Calculated properties

At the ωB97M-V/SMD//B3LYP-D4 level, the wet-etch step in which HF and H3O⁺ in water jointly break the Ti-O bond of the TiO2 cluster model TiF3-OTi(OH)3 (3 further explicit waters, etchant at 1 mol/L, its parts already together, a path on which the metal first binds the new group) (remark: this method missed its lab check; the metal has fewer neighbors than in many solids, so may react far more easily than its film; the metal may hold too few waters; ωB97M-V's barriers on metals are below measured ones; forms with a further bridge, which can be much lower, were left out) shows a ΔE‡_elec(gas) contribution to ΔG‡ (25 °C) of 74.2 kJ mol⁻¹, a continuum solvation correction ΔΔG_solv to the free-energy barrier at 25 °C of -23.2 kJ mol⁻¹, a ZPE part of the Gibbs barrier (25 °C) of -1.1 kJ mol⁻¹, a thermal enthalpy contribution to ΔG‡ at 25 °C of -1.2 kJ mol⁻¹ and a contribution of the entropy of activation to ΔG‡ at 25 °C (−TΔS‡) of 1.2 kJ mol⁻¹.
At the DD-r2SCAN level, the arsenic self-interstitial (As_i) in cubic GaAs (net spin 0 μB at charge +1 and 1 μB at charge 0, in a metastable form at charge 0) (remark: such values missed their lab check) shows a Franck-Condon photoionization energy for electron release from charge 0 of 1.12 eV and a vertical emission energy for radiative capture of a hole by the defect in charge state 0 of 0.23 eV.
According to r2SCAN, Si2 Ti1 [Cmcm] (C49 structure, axes a < c < b, in tension along [010], other stresses relaxed) has an elastic strain energy per atom under a tensile strain of 1% of 0.8 meV atom⁻¹, an elastic strain energy per atom under a tensile strain of 2.5% of 4.6 meV atom⁻¹, an elastic strain energy per atom under a tensile strain of 5% of 17.4 meV atom⁻¹, an elastic strain energy per atom under a tensile strain of 7.5% of 37.1 meV atom⁻¹, an elastic strain energy per atom under a tensile strain of 10% of 62.9 meV atom⁻¹ and an elastic strain energy per atom under a tensile strain of 12.5% of 94.0 meV atom⁻¹.
According to r2SCAN+rVV10, a Cl atom (bonded to Si; accepting an H bond from O; one of 2 alike) of intact adsorbed SiCl4 on AlN(0001), with OH on three in four of the top Al atoms and H2O on the rest (coverage 1.00 per nm²) (remark: the slab has an unscreened polarization field; the surface is metastable, as it has a lower form; partly dissociated, with a bond stretched by over 18%; a bond of the surface opens) has a Cl-Si bond distance of 2.10 angstrom, a r(H···A) as hydrogen-bond acceptor from O–H of 2.22 angstrom and a height relative to the topmost heavy atom of the surface before adsorption of 2.7 angstrom.
At the r2SCAN + T-matrix and Boltzmann transport level, arsenic at an interstitial site (As_i) in periclase (MgO) (charge -1, no free-carrier scattering, 1e20 defects/cm³) (remark: this method missed its lab check on dopants that give free carriers; the defect's scattering is probably a little low) shows a κ_lat(200 K) of 36.6 W m⁻¹ K⁻¹, a κ_lat(400 K) of 23.5 W m⁻¹ K⁻¹ and a κ_lat(600 K) of 16.9 W m⁻¹ K⁻¹.
According to DD-PBE0 on HSE06 geometries, an aluminum–yttrium defect pair (Al_Si–Y_Zr) in zircon (ZrSiO4) (charge -1, spin 1/2, about Cs symmetry, nucleus: Al with 4 O at 1.70 to 1.80 Å, part of the defect, 1.8 Å from the atom with the most spin) (remark: the isotropic part lacks core polarization) has an isotropic ²⁷Al HFCC of -23.0 MHz and an axial part b of the aluminum-27 hyperfine interaction (A∥ = A_iso + 2b) of 1.49 MHz.
According to HSE06, a hafnium–vacancy defect pair (Hf_Al–V_Al) in alpha-Al2O3 [R-3c] (charge +2, spin 2, about C1 symmetry, nucleus: Hf with 6 O at 1.93 to 2.22 Å, part of the defect, 4.4 Å from the atom with the most spin) (remark: the ground state is unsure; the isotropic part lacks core polarization) has a ¹⁷⁷Hf HFC principal value Aii (lowest in magnitude) of -0.49 MHz, a principal component of A(¹⁷⁷Hf) with the second-largest magnitude of -0.66 MHz and a ¹⁷⁷Hf principal hyperfine coupling constant (largest in magnitude) of -0.76 MHz.
At the r2SCAN with HSE06 band edges level, a cobalt-for-tantalum substitution (Co_Ta) in B-Ta2O5 (in the growth that favours it most, with chemical potentials relative to the elements of -1.77 eV for Co and -8.07 eV for Ta) (remark: not checked against measurements) shows a ΔEf(q = +6) with the Fermi energy at the VBM of -1.11 eV, a ΔEf(q = +4) with the Fermi energy at the VBM of 0.24 eV, a ΔEf(q = +3) with the Fermi energy at the VBM of 0.39 eV, a ΔEf(q = +2) with the Fermi energy at the VBM of 1.42 eV, a ΔEf(q = +1) with the Fermi energy at the VBM of 2.45 eV and a ΔEf(q = 0) with the Fermi energy at the VBM of 3.46 eV.